1. Bi2O2S in Pnnm, (001) surface, 7.6 Å film: HSE06 ionization potential (IP) 5.44 eV
2. GaAl4N5 in I-4, (100) surface, 3.5 Å film: HSE06 ionization potential (IP) 6.14 eV
3. CsRbLa2O4 in P-6m2, (11-20) surface, 9.3 Å film: r2SCAN ionization potential (IP) 2.70 eV
4. Bi2Te3 (bismuth telluride) in Pnma, isolated sheet, 1 layer: r2SCAN+D3(BJ) ionization potential (IP) 5.42 eV [experimental value: Bi2Te3 (R-3m): ionisation energy 5.3 eV (photoemission threshold)]